r2SCAN on HSE06 geometries predicts that an interstitial hydrogen atom complexed with a scandium substitutional on hafnium in monoclinic HfO2 [P21/c] (charge -1, spin 1/2, about C1 symmetry, nucleus: Hf with 7 O at 2.08 to 2.24 Å, 3.34 Å from the atom with the most spin) (remark: this charge is never the stable one) has a N↑ − N↓ in the atom's Voronoi cell of 0.110 electrons.
PBEsol on HSE06 geometries gives an antimony substitutional on tin complexed with a nitrogen substitutional on oxygen in cassiterite (SnO2) (charge +1, spin 1/2, about Cs symmetry, nucleus: Sn with 5 O at 2.04 to 2.13 Å and 1 N at 2.14 Å, 2.14 Å from the atom with the most spin) a N↑ − N↓ in the atom's Voronoi cell of -0.005 electrons.
hybrid DFT (HSE06) predicts that a vacancy of O next to a vacancy of O in ZrSiO4 [I41/amd] (charge -1, spin 1/2, about C2 symmetry, nucleus: Zr with 6 O at 2.23 to 2.32 Å, with the most spin) (remark: this charge is never the stable one) has a N↑ − N↓ in the atom's Voronoi cell of 0.743 electrons, a s-projected spin magnetization within the atom's PAW sphere of 0.055 electrons, a p contribution to the site's PAW-sphere spin magnetisation of -0.002 electrons, a d-orbital spin population in the atom's PAW sphere of 0.505 electrons and a f component of the site's PAW-sphere spin magnetisation of 0.001 electrons.
r2SCAN on HSE06 geometries predicts that a titanium substitutional on silicon complexed with silicon on the nitrogen site in β-Si3N4 [P63/m] (charge 0, spin 1/2, on the N site with 3 Si at a mean 1.73 Å, about Cs symmetry, nucleus: Si with 3 N at 1.78 to 1.79 Å, 2.5 Å from the atom with the most spin) has a N↑ − N↓ in the atom's Voronoi cell of -0.026 electrons.
PBEsol on HSE06 geometries predicts that a copper substitutional on hafnium in hafnon (HfSiO4) (charge 0, spin 3/2, about Cs symmetry, nucleus: Si with 4 O at 1.57 to 1.67 Å, 3.49 Å from the atom with the most spin) (remark: a lower, rearranged state exists; the ground state is unsure) has a N↑ − N↓ in the atom's Voronoi cell of -0.011 electrons.
PBEsol on HSE06 geometries gives an interstitial hydrogen atom complexed with a fluorine substitutional on oxygen in theta-Al2O3 (charge +1, spin 1/2, on the O site with 3 Al at a mean 1.83 Å, about C1 symmetry, nucleus: F with 3 Al at 1.86 to 2.13 Å, part of the defect, 2.19 Å from the atom with the most spin) (remark: this charge is never the stable one) a N↑ − N↓ in the atom's Voronoi cell of 0.032 electrons.
r2SCAN on HSE06 geometries gives an yttrium substitutional on titanium complexed with an yttrium substitutional on titanium in anatase (TiO2) (charge -1, spin 1/2, about C1 symmetry, nucleus: Y with 6 O at 2.10 to 2.28 Å, part of the defect, 4.64 Å from the atom with the most spin) a N↑ − N↓ in the atom's Voronoi cell of 0.000 electrons.
hybrid DFT (HSE06) predicts that a phosphorus-site vacancy complexed with a cadmium substitutional on gallium in zinc-blende GaP (charge +1, spin 1/2, about Cs symmetry, nucleus: Ga with 4 P at 2.36 to 2.39 Å, 3.7 Å from the atom with the most spin, mean of 2 alike) (remark: this charge is never the stable one) has a N↑ − N↓ in the atom's Voronoi cell of 0.007 electrons, a s-projected spin magnetization within the atom's PAW sphere of 0.002 electrons, a p contribution to the site's PAW-sphere spin magnetisation of 0.003 electrons and a d-orbital spin population in the atom's PAW sphere of 0.001 electrons.